## bare (110) facet of RuO₂, etch step CH3F(g) → CH3 (on 1 Ru) + F (on 1 Ru) (CH3F breaking its C-F bond), periodic surface cell, 1.18 nm² in area
r2SCAN+rVV10 results
remark: r2SCAN+rVV10's magnetism here may be an artefact
zero-point correction to the activation barrier (from the adsorbed state): -0.16 eV
zero-point correction to the transition-state energy (relative to the separated reactants): -0.09 eV
zero-point correction to the adsorption energy before reaction: 0.07 eV
zero-point correction to the reaction energy (from the separated reactants to the product): -0.03 eV

## sinoite (disilicon dinitride oxide), pair made of B at the Si position and P at the Si position (BSi–PSi), lowest-energy configuration for each charge state
HSE06 hybrid DFT results
remark: not checked against measurements
change in formation energy at a hydrostatic volume change of -1.5% (charge 0): -100 meV
change in formation energy at a hydrostatic volume change of +1.5% (charge 0): 102 meV
change in formation energy at +2% biaxial strain in the (001) plane (charge 0): 15 meV
change in formation energy at -1% strain under uniaxial stress along [100] (charge 0): 59 meV
change in formation energy at +1% strain under uniaxial stress along [100] (charge 0): -74 meV

## the aqueous cleavage of the Si-Si bond of Si(OSiH3)(SiH3)(OH)-SiH3 (a cluster model of silicon with oxygen) by F⁻, 3 further explicit waters, etchant at 1 mol/L, associative path
r2SCAN-D4/SMD//B3LYP-D4 results
remark: this method missed its lab check; the change with temperature is unreliable
log10 of the Eyring rate per bond in s⁻¹ (80 °C, 1 mol/L of etchant): 4.7

## amorphous InGaZnO_x (In/Ga/Zn molar ratio 4/1/1), O atom (bonded to 4 In; 2.58 Å from the defect) at an O vacancy holding one H (charge +1; as H on metal; the missing O was bonded to 4 In; nearest metals In at 2.1 Å, In at 2.2 Å, In at 2.3 Å, In at 2.8 Å and In at 3.8 Å)
LAK on r2SCAN geometries results
remark: such values missed their lab check; a learned potential made the glass
quadrupole coupling C_Q of ¹⁷O: 0.90 MHz